- TiHfCN (space group P4mm): HSEsol+SOC density of states within about 0.2 eV of the Fermi level 0.177 states/eV per atom
- inverse perovskite SnCa3O, uniaxial strain ∥ [111]: -3%: DFT (r2SCAN) (remark: doubtful: the gap is so narrow that the bands may be crossed or inverted) calculated band gap 0.07 eV
- NbZn2Al (space group P4/mmm): OFR2 volume 14.8 Å³ per atom
- Pt4Ti3 (space group I4/mmm), uniaxial strain ∥ [100]: -1.6%: DFT (r2SCAN) density of states within about 0.2 eV of the Fermi level 0.717 states/eV per atom, energy relative to the unstrained cell 1.067 meV/atom, uniaxial stress, positive in tension -1.280 GPa
- AsSeBr (space group R3m): r2SCAN+D3(BJ) (remark: without LO-TO splitting) highest zone-center phonon 266 cm⁻¹
- ordered In0.4Al0.6P (space group I-4m2), 3 GPa: HISS (remark: without LO-TO splitting) highest zone-center phonon 485 cm⁻¹
- CuAu2SbSe4 (space group I-42m), 1.5 GPa: MACE-MPA-0 (machine-learned potential) volume 25.7 Å³ per atom
- Al5InSb6 (space group R3): hybrid DFT (HSE06) calculated band gap 1.45 eV